DFT results

At the r2SCAN + T-matrix and Boltzmann transport level, a Mn-on-C substitution in 3C-silicon carbide (net charge +2, 3 unpaired e⁻, Mn relaxes off-site to a V-Mn_i-like complex, 1E20 defects/cc, no scattering by free electrons or holes) (remark: this method missed its lab check on dopants that give free carriers; the defect's scattering is probably a little low; leaves out scattering by the defect's spin or reorientation) shows an average defect scattering rate of 2 THz phonons from the force-constant difference alone of 0.58 ns⁻¹, an average defect scattering rate of 3 THz phonons from the force-constant difference alone of 4.4 ns⁻¹, an average defect scattering rate of 4 THz phonons from the force-constant difference alone of 34 ns⁻¹, an average defect scattering rate of 6 THz phonons from the force-constant difference alone of 110 ns⁻¹, an average defect scattering rate of 8 THz phonons from the force-constant difference alone of 190 ns⁻¹ and an average defect scattering rate of 12 THz phonons from the force-constant difference alone of 150 ns⁻¹. At the HSE06 (partly with r2SCAN force constants) + T-matrix and Boltzmann transport level, an interstitial Li atom in zincblende Ge0.5Si0.5 (ordered model, q = +1, n_def = 1×10²⁰ cm⁻³, without phonon-carrier scattering) (remark: the same calculation in r2SCAN missed its lab check on dopants that give free carriers; the real, disordered material conducts heat much less well) shows a suppression of the phonon thermal conductivity at 300 K of 16 % and a 1/κ_defective − 1/κ_pristine at 300 K of 1.5 m K/kW. According to PBEsol on r2SCAN geometries, interstitially incorporated Ru in amorphous Si4O5N2 (q = +1 e, averaged over the simulation cells) (remark: not checked against measurements; a learned potential made the glass) has a barrier to diffuse 10 Å from its lowest-energy site of 2.35 eV. According to ωB97X-D3(BJ), gaseous Al(PH3)⁻ (triplet, anion of: (phosphine)aluminium) has an Al partial atomic charge (Hirshfeld) of -0.79 e, a phosphine ligand charge (Hirshfeld) of -0.21 e, an integrated spin density on the Al atom (Hirshfeld partitioning) of 1.43 and a PH3 ligand spin population (Hirshfeld) of 0.57. According to ωB97M-V//ωB97X-D3(BJ), the gas-phase ion-pair formation e⁻ + MoO2Cl2(NHMe2) → MoOCl2(NHMe2)⁺ + O⁻ + e⁻ (remark: not checked against measurements) has a reaction threshold energy from thermochemistry at 0 K of 11.14 eV. At the DFT (LDA) level, polar orthorhombic (Pca21) HfO2 with Al on 6.25% of the cation sites and compensating vacancies on 1.56% of the O sites, with the dopants filling adjacent cation planes in turn, normal to the polar phase's b axis (zero stress, Hf30Al2O63 supercell, lowest-energy unconstrained polarization switching path found for 32 formula units) (remark: not checked against measurements) shows a barrier height for polarization switching of 20.2 meV per formula unit. According to HSE06 (relaxed in HSE06), the N_O defect in a-In-Ga-O (In/Ga = 1/2) (oxygen position formerly bound to one gallium (1.84 Å) and two indium atoms (2.11, 2.19 Å)) (remark: a learned potential made the glass; not checked against measurements, and a related check on crystals missed; the RPA puts such levels lower in energy; one site in one model; includes a lasting rearrangement of the glass) has an E_CBM - E(+/-) of 0.91 eV. According to r2SCAN with semicore states, an O atom (bonded to 4 In at 2.11 to 2.19 Å) in non-crystalline In-Ga oxide of metal composition In:Ga = 3:1 (pristine, quenched model 4) (remark: such values missed their lab check; a learned potential made the glass) has a C_Q(¹⁷O) of -1.05 MHz. According to scalar-relativistic r2SCAN, a neutral Ag atom interacting with a neutral Pb atom in vacuum (silver projectile, lead target at rest, energies in the laboratory system, classical scattering by the repulsive branch of the lowest state identified) (remark: not checked against measurements) has a −(1/N)(dE/dx)_n at E = 152 eV of 397 eV Å², a −(1/N)(dE/dx)_n at E = 456 eV of 788 eV Å², a −(1/N)(dE/dx)_n at E = 1521 eV of 1510 eV Å² and a −(1/N)(dE/dx)_n at E = 4562 eV of 2550 eV Å². At the transition-state theory on HSE06-D3(BJ)//r2SCAN+rVV10 level, the reaction Ru(acac)2(CO)2 → Ru(acac)2(CO)* + CO (Ru(acac)2(CO)2 = bis(acetylacetonato)dicarbonylruthenium) on methylated amorphous SiO2 with 2.8 × 10¹⁴ Si-CH3/cm² and 1.4 × 10¹⁴ OH/cm² (SiOCH model) (lateral cell area 1.45 nm², under 10 Pa of gas) (remark: r2SCAN+rVV10 missed its lab check on sticking probabilities; one patch of a glass that a learned potential made; the slab may have a lower form; with estimated vibrations) shows a log10 of the net turnover frequency in s⁻¹ at 150 °C, neglecting competing reactions of -9.8, a log10 of the net turnover frequency in s⁻¹ at 250 °C, neglecting competing reactions of -8.5, a log10 of the net turnover frequency in s⁻¹ at 350 °C, neglecting competing reactions of -7.7 and a log10 of the net turnover frequency in s⁻¹ at 450 °C, neglecting competing reactions of -7.0. At the ωB97X-D3(BJ) (ωB97X-V for some structures) level, the post-reaction complex of the ligand exchange RuF5 + Zn(C2H5)2 → Ru(C2H5)F4 + Zn(C2H5)F in the gas phase (spin quartet) (remark: spin-contaminated) shows a ΔS(298 K, 1 bar) relative to separated reactants of -147.6 J/(mol K). According to PBEsol on HSE06 geometries, a vacancy of O in HfSiO4 in I41/amd (charge -1, spin 1/2, about Cs symmetry, nucleus: Si with 3 O at 1.69 Å, 2.91 Å from the atom with the most spin) (remark: this charge is never the stable one; the isotropic part lacks core polarization) has an isotropic hyperfine interaction with the ²⁹Si nucleus of -40.2 MHz and an anisotropic HF interaction constant b for ²⁹Si (defined by A∥ = a + 2b) of -6.68 MHz.